First-principles data

crystal	system	method	remark	result
amorphous HfO2 with 6.7 OH per nm²	reaction O-H* + HfCl4 → O-HfCl3* + HCl at a full inhibitor layer of butyl(dimethylamino)dimethylsilane (bound by SiMe2(nBu)(NMe2) + H* → SiC6H15* + C2H7N; 2.5 per nm²), less one molecule per cell,, 1.19 nm² cell	r2SCAN+rVV10	one patch of a glass that a learned potential made	reacting H···Cl separation at the transition state 1.34 Å; reacting Hf···O separation at the transition state 1.92 Å; reacting O···H separation at the transition state 1.72 Å; reacting Hf···Cl separation at the transition state 2.87 Å
bare TiN(100) surface	reaction Ru(tmm)(CO)3 → Ru(tmm)(CO)2* + CO* (Ru(tmm)(CO)3 = tricarbonyl(trimethylenemethane)ruthenium) at a full inhibitor layer of octylphosphonic acid (bound by OctPO3H2 → PC8H18O3* + ½ H2; 5.0 per nm²), A = 1.78 nm² per cell	rev-vdW-DF2//r2SCAN+rVV10	not checked against measurements; from a constrained structure, not a true saddle	transition-state energy relative to the separated reactants 5.40 eV; activation barrier from the adsorbed state 5.70 eV; shift of the transition-state energy by the inhibitor, inhibited less uninhibited surface, each at its best site 5.69 eV
clean (110) surface of tungsten	MoCl5 adsorbed on a full inhibitor layer of CF3C2H4SH (bound by CF3C2H4SH → C3H4SF3* + ½ H2; 6.1 per nm²), A = 1.48 nm² per cell	r2SCAN+rVV10	-	minimum Mo(molecule)–F(inhibitor) distance 3.55 Å; vertical position of the precursor's Mo atom relative to the topmost non-hydrogen atom of the unperturbed layer, positive above 3.3 Å; sum of the Bader net atomic charges over the adsorbed molecule -0.13 e
bare Cu(111)	reaction [C2H4S2]H* + Ru(EtCp)2 → [C2H4S2]Ru(EtCp)* + EtCpH (Ru(EtCp)2 = bis(ethylcyclopentadienyl)ruthenium) at a full inhibitor layer of 1,2-ethanedithiol (bound by ethanedithiol → C2H5S2* + ½ H2; 6.1 per nm²), less one molecule per cell,, 1.48 nm² cell, gas at 10 Pa	transition-state theory on rev-vdW-DF2//r2SCAN+rVV10	not checked against measurements; a higher saddle may lie on the way; an unconfirmed saddle; the product can fall back, so it assumes a further step that takes 1 s; the reference layer relaxed to a lower form; with estimated vibrations	log10(r_net / s⁻¹) per site at 150 °C, competing reactions neglected -7.2; log10(r_net / s⁻¹) per site at 250 °C, competing reactions neglected -8.2; log10(r_net / s⁻¹) per site at 350 °C, competing reactions neglected -8.3